r²SCAN gives LiCAF (LiCAF) a crystal density of 3.00 g cm⁻³, an energy above the lowest-energy combination of other phases of -19 meV/atom and an E_coh of 5.26 eV atom⁻¹. As measured, it has a density of 2.95 g/cm³ (colquiriite, calculated from X-ray cell).
r2SCAN+rVV10 gives hexagonal Al1 Si1 Y1 (P-6m2, hexagonal) a crystal density of 4.00 g cm⁻³, an energy above the lowest-energy combination of other phases of 11 meV/atom, an E_coh of 4.98 eV atom⁻¹ and a D(EF) of 0.12 per eV per atom.
r²SCAN predicts that monoclinic Al1 Os2 Si1 (P2_1, monoclinic) has a crystal density of 13.30 g cm⁻³, an energy above the lowest-energy combination of other phases of 78 meV/atom, an E_coh of 6.50 eV atom⁻¹ and a D(EF) of 0.55 per eV per atom.
r²SCAN predicts that Li2Rh2PdZn (P-6m2) has a crystal density of 8.03 g cm⁻³, an energy above the lowest-energy combination of other phases of 79 meV/atom, an E_coh of 3.55 eV atom⁻¹ and a D(EF) of 0.47 per eV per atom.